First-principles data

tetragonal Al4CoFe3 (P4/mmm, no. 123) / TM / near-Fermi-level density of states (DOS, window half-width ≈ 0.4 eV) 0.900 states/eV per atom / near-E_F spin polarization -60.60 % / maximum local spin moment 0.755 Bohr magnetons
Ba2Au2GaSn (Pmc21), 1 + 1 superlattice / r2SCAN / near-Fermi-level density of states (DOS, window half-width ≈ 0.4 eV) 0.564 states/eV per atom